crystal  space group  case  method  remark  result
NF₃ on the bare InP(110) surface  -  molecularly adsorbed at 0.68 per nm²  ωB97M-V//r²SCAN+rVV10  the same calculation in r2SCAN+rVV10 missed its lab check; at best metastable, as a reacted form is lower in r2SCAN+rVV10  adsorbate binding energy E_b (more negative = stronger binding) -0.27 eV
gas-phase ion-pair formation e⁻ + Rh(iPr-amd)(C2H4) → Rh(iPr-amd)⁻ + C2H4⁺ + e⁻  -  iPr-amd: N,N'-diisopropylacetamidinato  B2GP-PLYP-D3(BJ)//ωB97X-D3(BJ)  not checked against measurements; a ground state's spin is unsure  0 K thermochemical threshold energy 12.06 eV
amorphous SiO₂ surface with Si-CH₃ species at an areal density of 4.1 nm⁻²  -  N atom (in NO; bonded to O, and to C of the surface) of reacted NO (turned into CH3NO (with CH3 from the slab, on Si)), adsorbed at a surface density of 0.69 × 10¹⁴ per cm²  r²SCAN on r²SCAN+rVV10 geometries  one small patch, and a learned potential made the glass; other products may be lower  ground-state Bader charge of N -0.31 e; ground-state local spin moment of N 0.57 Bohr magnetons
Mo at the Σ = 9 (221)[1-10] symmetric tilt grain boundary in fcc Ir  -  solute in place of Ir, solute density per area 2.25 nm⁻²  r2SCAN  -  d_min(Mo-Ir) 2.64 Å; Mo solute Bader net charge 1.25 e; Δδ_n (normal expansion, relative to clean GB) 0.01 Å
amorphous In-Ga-Zn oxide (In:Ga:Zn = 1:4:1)  -  O atom (bonded to 2 Ga and 1 Zn; 3.94 Å from the defect) at an O vacancy (charge +2; the missing O was bonded to 1 In and 2 Ga; nearest metals Ga at 2.1 Å, In at 2.1 Å, Ga at 2.6 Å, Ga at 3.0 Å and In at 3.5 Å)  r2SCAN  such values missed their lab check; a learned potential made the glass  C_Q(¹⁷O) 6.34 MHz; EFG asymmetry parameter η 0.80
amorphous In-Zn oxide (In:Zn = 2:1)  -  O atom (bonded to 4 In; 2.74 Å from the defect) at an O vacancy (charge 0; the missing O was bonded to 3 In and 1 Zn; nearest metals In at 1.6 Å, In at 2.1 Å, In at 2.4 Å, Zn at 2.7 Å and In at 3.7 Å)  HSE06 on r²SCAN geometries  such values missed their lab check; a learned potential made the glass; it may ionize in a larger cell  C_Q(¹⁷O) 1.84 MHz
In/Pt(111) (single adatom)  -  -  RPBE  the same calculation in r2SCAN+rVV10 missed its lab check on barriers  lowest-barrier direction's hop activation energy 0.072 eV
gaseous BMe(SiMe3)  -  name: methyl(trimethylsilyl)boron  ωB97M-V//ωB97X-D3(BJ)  not checked against measurements  electron affinity E(optimized neutral) − E(optimized anion) 0.37 eV
B1 MgO  -  Sc-Li pair (Sc_Mg–Li_Mg), charge +1, spin 1/2, about Cs symmetry, nucleus: O with 1 Sc at 2.06 Å, 4 Mg at 2.09 to 2.14 Å and 1 Li at 2.22 Å, 3.01 Å from the atom with the most spin, mean of 2 alike  HSE06  HSE06, which gave the structure, may spread the hole too far  a_iso(¹⁷O) -1.16 MHz; anisotropic ¹⁷O hyperfine coupling constant b (A∥ = a + 2b) -3.49 MHz; C_Q(¹⁷O) -0.77 MHz; EFG asymmetry parameter η 0.35; atomic spin population (Voronoi partitioning) 0.019 electrons; p-orbital spin population in the atom's PAW sphere 0.017 electrons
wurtzite GaN  P6₃mc  O-Mn pair (O_N–Mn_Ga), charge 0, spin 5/2, about Cs symmetry, nucleus: Ga with 4 N at 1.92 to 1.96 Å, 3.17 Å from the atom with the most spin, mean of 2 alike  PBEsol on HSE06 geometries  the isotropic part lacks core polarization  ⁶⁹Ga isotropic hyperfine coupling 10.1 MHz; b(⁶⁹Ga) (axial hf term, A∥ = a + 2b) 0.71 MHz
c-BN  -  substitutional Br on the N site  r²SCAN with HSE06 band edges  an unsure finite-size correction; the host's gap may be too narrow  (1+/2+) charge transition level above the VBM 4.55 eV; (1+/2+) charge transition level below the CBM 1.24 eV
a-InGaZnO₄ (low density, 5.24 g/cc)  -  In atom (neighbours O at 2.12, 2.12, 2.15, 2.16 and 2.23 Å; nearest metal Zn at 3.19 Å; 3.91 Å from the defect) at an O vacancy with one H 3.8 Å away (charge 0; as H on metal; the missing O was bonded to 1 In and 2 Zn; the metals nearest to the vacant site are Zn at 1.8 Å, In at 1.9 Å, Zn at 2.1 Å, Zn at 2.5 Å and Zn at 3.2 Å)  LAK on r²SCAN geometries  not checked against measurements; a learned potential made the glass; the isotropic part lacks core polarization; this form is never the stable one in HSE06  A_iso(¹¹⁵In) 56.4 MHz; ¹¹⁵In HFCC (smallest-magnitude principal component) 54.4 MHz; second-strongest principal hyperfine coupling to the indium-115 nucleus 54.6 MHz; ¹¹⁵In HFCC (largest-magnitude principal component) 60.1 MHz
tetragonal (P42/nmc) Hf0.5Zr0.5O2 with Tb on 6.25% of the cation sites and compensating vacancies on 1.56% of the O sites  -  stress-free, one quasi-random Hf15Zr15Tb2O63 cell  LDA  the same calculation in r2SCAN+rVV10 missed its lab check; functionals disagree widely  direction-averaged clamped-strain static permittivity 38.5; lowest principal low-frequency permittivity at constant strain, electronic plus ionic 23.5; intermediate principal value of the clamped static dielectric tensor 41.7; largest principal static dielectric constant at fixed strain 50.1
cubic RuSi  Pm-3m  platinum impurity atoms dissolved, rich limits from the elemental reference phases or the onset of spontaneous vacancy formation, neglecting secondary compound phases  r2SCAN  not checked against measurements  activation energy for interstitial diffusion at equilibrium under Ru-rich conditions, referenced to the most stable site 7.92 eV; activation energy for interstitial diffusion at equilibrium under Si-rich conditions, referenced to the most stable site 8.19 eV
cleavage of the Si–O bond by aqueous HF₂⁻ in the Si(OSiH₃)F₂-OSiH₃ cluster model of SiO₂  -  plus 6 explicit H2O, etchant conc. 1 M, proceeding associatively  LC-ωPBE-D3(BJ)/SMD//B3LYP-D4  this method missed its lab check; the change with temperature is unreliable  log10(k_Eyring/s⁻¹) per bond at 80 °C with 1 mol/L etchant 5.7
amorphous Al2O3 on β-Ga2O3(-201)  -  O atom (bonded to 2 Al at 1.76 Å and 1 Ga at 2.27 Å; 2.1 Å from the defect's centre; 0.9 Å into the amorphous Al2O3 from the interface) at an O vacancy (charge +2; 1.0 Å into the amorphous Al2O3 from the interface) in a stack  HSE06  one small model of the interface; the glass has partly ordered  ground-state intrinsic atomic orbital (IAO) charge on the oxygen atom -0.88 e
indium zinc oxide (amorphous, 1 In per 5 Zn)  -  O atom (bonded to 2 In and 2 Zn; 3.96 Å from the defect) at an O vacancy holding one H (charge +1; as H on metal; the missing O was bonded to 1 In and 3 Zn; nearest metals Zn at 2.1 Å, Zn at 2.2 Å, Zn at 2.4 Å, In at 2.4 Å and Zn at 3.1 Å)  HSE06 on r²SCAN geometries  such values missed their lab check; a learned potential made the glass  C_Q(¹⁷O) 3.15 MHz
rutile SnO2  P42/mnm  Zn on Sn's site next to interstitial H, charge 0, spin 1/2, about C1 symmetry, nucleus: Sn with 6 O at 2.05 to 2.08 Å, 4.8 Å from the atom with the most spin  DD-PBE0 on HSE06 geometries  -  atomic spin population (Voronoi partitioning) 0.000 electrons
reaction Rh(MeCp)(chd)* → Rh(MeCp)* + chd* on Rh(211) precovered with 7.9 NH per nm²  -  1.78 nm² cell, chd: 1,3-cyclohexadiene  rev-vdW-DF2  DFT didn't follow the whole path  d_TS(Rh-C), breaking bond 2.88 Å; magnitude of the imaginary frequency at the transition state in the rigid-slab approximation 77 cm-1; total net Bader charge of the adsorbed species in the TS geometry 0.05 e; ZPE correction to E_a,fwd -0.07 eV
amorphous phase of In-Ga-Zn-O with 1:2:1 cation stoichiometry  -  O atom (bonded to 1 In and 2 Ga at 1.85 to 2.07 Å), defect-free, melt-quenched sample 6  HSE06 on r²SCAN geometries  such values missed their lab check; a learned potential made the glass  C_Q(¹⁷O) 6.18 MHz
Tl-doped GaP (F-43m, 7.7×10²⁰ cm⁻³, 3.12% of Ga sites substituted)  -  non-SOC calculation, ordered array of neutral impurities, host at its undoped r2SCAN lattice constants  r2SCAN  not checked against measurements  no. of free carriers per dopant (host conduction or valence band) 0.00
β-Ga₂O₃  C2/m  vacancy-F pair (V_Ga–F_O), 4 O around the Ga site (mean 1.84 Å) and 3 Ga around the O site (mean 1.91 Å), M = 1 μ_B for charge -1, 0 μ_B for charge -2, charge -2 in its metastable form  HISS  such values missed their lab check  relaxation energy in charge state -1, from the equilibrium geometry of charge state -2 1.40 eV; S (q = -1, from the q = -2 geometry) 34; energy of the effective phonon mode at charge -1, 1D configuration coordinate for the -1/-2 transition 37 meV; relaxation energy in charge state -2, from the equilibrium geometry of charge state -1 1.43 eV; S (q = -2, from the q = -1 geometry) 32; energy of the effective phonon mode at charge -2, 1D configuration coordinate for the -1/-2 transition 40 meV
orthorhombic ZrSi₂  Cmcm  Si randomly substituted for Zr, defect-to-lattice-site ratio 11.8:100, corresponding to 35% of the zirconium positions  PBEsol  the lattice partly rebuilt itself on relaxing; not fully relaxed  root-mean-square displacement of atoms from their ideal lattice positions 0.54 Å; greatest principal strain in any simulation cell with respect to the perfect crystal of equal volume, uncertain by ≤2 points 2.2 %
In_6 cluster on a 1T-HfS₂ monolayer  -  before reaction with the surface  rev-vdW-DF2  the same calculation in r2SCAN+rVV10 missed its lab check; a larger cell may hold a lower, longer shape  E(heaped or upright) − E(flat-lying) 0.46 eV
first transition state in the aqueous cleavage of the Ge-Si bond of Ge(OH)-Si at a corner of a ten-atom cage cut from silicon and capped with H, as on a (111) face, with Si elsewhere (a cluster model of SiGe) by OH⁻  -  3 further explicit waters, etchant at 1 mol/L, associative path; at this point: Ge-O forms  ωB97M-V/SMD//B3LYP-D4  -  Wiberg index of the scissile Ge–Si bond to the leaving group 0.86; IAO partial charge of the central Ge 0.45 e; leaving Si atom charge (IAO) 0.12 e; Wiberg bond index (WBI) for the incipient Ge–O bond 0.19
C-type Y₂O₃  -  O-Al pair (Oᵢ–Al_Y), charge +1, spin 1/2, on the Y site with 6 O at a mean 2.28 Å, about C1 symmetry, nucleus: O with 1 O at 1.44 Å, 1 Al at 1.92 Å and 2 Y at 2.51 to 2.67 Å, part of the defect, 2.52 Å from the atom with the most spin  r²SCAN on HSE06 geometries  this charge is never the stable one; in a test radical the isotropic part was over 25% off the all-electron value  a_iso(¹⁷O) -28.1 MHz; anisotropic ¹⁷O hyperfine coupling constant b (A∥ = a + 2b) -28.5 MHz
H in place of one Si atom in the top plane of the Si-terminated C49-TiSi2(021) surface  -  axes a < c < b, H sits at the side of the vacancy, whose formation is included  r²SCAN+rVV10 on rescaled rev-vdW-DF2 geometries  the same calculation in rev-vdW-DF2 missed its lab check on pure metals; the real surface would probably be partly covered by its own adatoms  substitution energy E_sub, H on Si site, μ_H = ½ μ(H₂, gas), μ_Si = μ(bulk Si) -0.08 eV; E_segr from a like site at 5.4 Å depth to this site (negative if exothermic) -1.50 eV
loss of one H atom from adsorbed HCOOH to the Mo(110) surface, leaving HCOO* and H*, at a CO precoverage of 10.7 per nm²  -  cell cross-section 1.12 nm^2  rev-vdW-DF2  this method missed its lab check on clean surfaces' barriers  E_TS − E_IS, with the adsorbed reactant as initial state 0.84 eV; activation barrier for the back reaction starting from separately adsorbed products 1.73 eV; transition-state destabilisation relative to the clean surface, both energies referenced to the gas (positive = less stable) 1.21 eV
gaseous AsH(NEt2)2  -  name: bis(diethylamino)arsine  G0W0@ωB97X-D3(BJ)//ωB97X-D3(BJ)  -  electron binding energy of occupied level 1, numbered downward from the highest with degenerate levels taken together 7.8 eV; electron binding energy of occupied level 2, numbered downward from the highest with degenerate levels taken together 8.6 eV; electron binding energy of occupied level 3, numbered downward from the highest with degenerate levels taken together 9.4 eV; electron binding energy of occupied level 4, numbered downward from the highest with degenerate levels taken together 11.5 eV; electron binding energy of occupied level 5, numbered downward from the highest with degenerate levels taken together 11.7 eV; electron binding energy of occupied level 6, numbered downward from the highest with degenerate levels taken together 12.2 eV
tetragonal SrTiO3  I4/mcm  Co on Ti's site, net spin 2 μB at charge +1 and 1 μB at charge 0  HISS  the same atoms are lower as another defect; the spin is unsure; depends on the cell's size; may include a distortion of the host itself  mass-weighted lattice relaxation ΔQ between the +1 and 0 charge states 2.25 amu^½ Å; largest shift in atomic position between the relaxed +1 and 0 charge states 0.16 Å
a-HfO₂ (6.7 OH/nm²)  -  band of the bend of OH bonded to two Hf (the highest in wavenumber of 7 such; one mode per cell) at the reacting site after the step O-HfCl3* + H2O → O-HfCl2(OH)* + HCl (earlier: HfCl4 binds at O-H and loses Cl as HCl), supercell cross-section 1.2 nm²  PBEsol  not checked against measurements; one small patch, and a learned potential made the glass; the product may have lower forms  IR intensity per cell with the field normal to the surface 2.3 km/mol
hexagonal Ti  P6₃/mmc  suspended (10-11)-oriented film, 2.9 nm in thickness,, conduction along [1-210] at 300 K, 26 layers of atoms, each face ending in Ti and cut 0.37 Å above the layer beneath  r2SCAN  not checked against measurements; magnetic here, unlike the bulk, perhaps spuriously; functionals differ widely on its moments  ballistic conductance per unit width 19.8 G₀/nm; ballistic conductance per unit area 0.529 ×10¹⁵ S/m²; ballistic conductance per unit area relative to bulk 0.864; conductivity relative to bulk at the same constant relaxation time 0.794; percentage of ballistic conductance carried by majority-spin electrons 48 %